Crystal  Symmetry  System  Method  Remark  Result
β-Si3N4(0001) (NH2: 6.0 nm⁻², NH: 6.0 nm⁻²)  -  band of the antisymmetric C-H stretch of CH3 bonded to Si (6 modes per cell) at the reacting site after the step N-H* + SiMe3Cl → N-SiMe3* + HCl, 1.5 nm² supercell  r2SCAN+rVV10  such values missed their lab check in r2SCAN+rVV10; the product may have lower forms  min. harmonic freq. in the band 3082 cm-1; upper end of the band's harmonic frequency range 3098 cm-1
a-InGaZnO4 model prepared by cooling at 3 K/ps  -  metal atom (of those within 4 Å) whose 1s level changes most at interstitial H (charge +1)  r2SCAN ΔSCF  not checked against measurements; a learned potential made the glass; most sites include a lasting rearrangement of the glass  1σ spread of the Zn 2p core-level binding-energy shift over 6 sites where that atom is Zn 0.36 eV
CHF2⁻ + CHF2CF2 fragmentation channel in DEA to gaseous CHF2CF2CHF2  -  parent molecule: 1,1,2,2,3,3-hexafluoropropane  r2SCAN-D4//ωB97X-D3(BJ)  not checked against measurements  thermodynamic threshold energy at 0 K 3.11 eV
Ir(111), with a quarter layer of O in fcc hollows (2×2)  -  C atom (in C6H5CoO; bonded to H, 2 C and Co; one of 5 alike) of reacted CoCp(CO)2 (split into C6H5CoO (on Ir) and CO (on Ir)), coverage 0.98 per nm²  r2SCAN on r2SCAN+rVV10 geometries  other products may be lower  ground-state q_Bader(C) -0.11 e; final-state Bader charge of C, including the core-hole charge -1.24 e; extra electrons in the adsorbate's Bader volumes with the core hole relative to the ground state (overestimate of charge transfer) 0.85; initial-state ΔBE(C 1s) range across like atoms (max − min) 0.14 eV
bare W(110) versus amorphous Si3N4 with 4.3 NH2 and 4.3 NH per nm²  -  initial uptake of MoCl5 after the inhibitor N,N-dimethylaniline (100 Pa; a full layer wherever it stays), precursor at 10 Pa  transition-state theory on rev-vdW-DF2//r2SCAN+rVV10 (no better than guessing on published processes)  this method missed its lab check on sticking probabilities; first steps on ideal surfaces, not a film's selectivity; one patch of a glass that a learned potential made; the slab has a lower form; this approach missed its lab check on selectivity; uptake on Si3N4 may be too high; uptake on W(110) may be too high  log10 of the W(110)/Si3N4 uptake rate ratio at 250 °C 0.0
monoclinic HfO2  P21/c  Sc on Hf's site, net spin 2 μB at charge +1 and 1 μB at charge 0  DD-r2SCAN  the same atoms are lower as another defect; such values missed their lab check  vertical optical emission energy, conduction band to defect, charge +1 before capture 4.51 eV
rock salt Ga0.75Sc0.25N with B on 2.08% of the cation sites  -  stress-free, one quasi-random Ga35Sc12BN48 cell  DFT-PBEsol  the same calculation in r2SCAN+rVV10 missed its lab check  energy relative to the wurtzite-type (B4) structure 439.9 meV per formula unit
polar orthorhombic (Pca21) ZrO2 with Ca on 3.12% of the cation sites and compensating vacancies on 1.56% of the O sites  -  (001) film at -2% biaxial strain, one quasi-random Zr31CaO63 cell, uniform polarization reversal with oxygen crossing the cation planes, through Pbcm  HSE06 on r2SCAN+rVV10 geometries  not checked against measurements  activation barrier for ferroelectric switching 146.7 meV per formula unit
the reaction AlCl4* → AlCl3* + Cl* on Al-terminated θ-CuAl2(001)  -  -  rev-vdW-DF2  this method puts whole depositions too far uphill  reaction energy at infinite separation of the adsorbed species -0.04 eV
N-adsorbed Cu(100) (θ = 7.9 N/nm², initially adsorbate-free surface)  -  surface unit cell of 1.01 nm²  r2SCAN+rVV10  this method missed its lab check on level shifts  WF 4.75 eV; ΔWF vs. unmodified surface 0.15 eV
clean (0001) facet of Ru  -  reaction AlH3(NMe3) → AlH2(NMe3)* + H* (AlH3(NMe3) = trihydrido(trimethylamine)aluminium), 1.01 nm² surface unit cell  r2SCAN+rVV10  -  Al–H separation at the saddle point for the bond that breaks 2.52 Å; lower bound on the imaginary frequency of the transition state 454 cm-1; ΔZPE‡ relative to the separated reactants -0.03 eV
clean (110) facet of Mo  -  MoCl5 adsorbed on a full inhibitor layer of pyridine (bound by pyridine → C5H4N* + ½ H2; 4.6 per nm²), less one molecule per cell,, 1.54 nm² surface unit cell  r2SCAN+rVV10  not checked against measurements; the adsorbed precursor is ionized, so this holds only at about one per cell  ΔE_ads for the molecularly adsorbed state (negative = stable) -2.58 eV